Calculated properties

According to PBE against the same mixture, Ta3C2N in P6_3/mmc (compare: mixture) has an energy in PBE above the mixture of its competing phases of 17 meV per atom. According to PBE against the same mixture, Na3ThCl7 in P6_3mc (compare: mixture) has an energy in PBE above the mixture of its competing phases of 29 meV per atom. At the PBE against the same mixture level, BaZn2 in Imma (compare: mixture) shows an energy in PBE above the mixture of its competing phases of 4 meV per atom.